Calculated properties

BaLa2Ni (space group R-3m) / r²SCAN / number of electrons in occupied 3d states per Ni atom 8.8 / band center ε_3d − E_F of occupied Ni states -2.44 eV
Li4BiCuO6 (space group C2) / r²SCAN / hole mass 11° off the a-axis 4.6 m0 / hole effective mass along [010] 6.4 m0 / effective mass of holes at 11° to the ab-plane normal 21 m0
La6FeAs2 (space group P-62m) / r²SCAN+rVV10 / E_form -0.72 eV atom⁻¹
Ba2SrAlGe2 (space group Ibam) / r²SCAN / electric field gradient V_zz at Ge -8.43 ×10²¹ V/m² / EFG asymmetry parameter η at the Ge site 0.15 / magnitude of C_Q(Ge) 39.9 MHz / highest NQR transition frequency for Ge 6.65 MHz
Ba2NiCuP2 (space group P-6m2) / r²SCAN / electric field gradient V_zz at Ba -13.6 ×10²¹ V/m² / EFG asymmetry parameter η at the Ba site 0.00 / magnitude of C_Q(Ba) 77.4 MHz / highest NQR transition frequency for Ba 38.7 MHz / electric field gradient V_zz at Ni 1.72 ×10²¹ V/m² / EFG asymmetry parameter η at the Ni site 0.00
MgFeGaO4 (space group Imma) / r²SCAN+U / effective mass of holes in the a direction 0.69 m0 / hole effective mass along [010] 27 m0
Ca2YPd3 (space group Cmmm) / r²SCAN / intraband plasma frequency 4.72 eV / √⟨v_F²⟩ 6.47 ×10⁵ m/s / electrical resistivity times electron MFP 15.7 ×10⁻¹⁶ Ω m² / ω_p,min 4.68 eV / plasma frequency along the direction where it is highest 4.76 eV / ρλ along the most favorable axis 15.1 ×10⁻¹⁶ Ω m²
Sn3AsSe6 (space group P21/m) / r²SCAN+rVV10 / (ρλ)_max (worst transport axis) 124 ×10⁻¹⁶ Ω m²